Computed values

Crystal, Case, Theory, Remark, Product-state energy with the free molecule plus empty glass as the zero of energy (negative = more stable) [eV]
SiO₂ glass, "reaction Si-O + H2O → Si-OH + H-O of one molecule with one Si-O bond, one bond selected for low E_product, r = 1.65 Å, θ(Si–O–Si) = 157°, nearest neighbors of attacked Si: 4 O, of leaving O: 2 Si", r²SCAN on r²SCAN+rVV10 geometries, the same calculation in r2SCAN+rVV10 missed its lab check on reaction energies; a learned potential made the glass, -0.69
InGaZnO₄ glass, "reaction In-O + H2O → In-OH + H-O of one molecule with one In-O bond, minimum from a search over such bonds", rev-vdW-DF2 on r²SCAN+rVV10 geometries, the same calculation in r2SCAN+rVV10 missed its lab check on reaction energies; a learned potential made the glass; the search is unsure in glasses with a metal; the attacked bond doesn't fully break, -0.43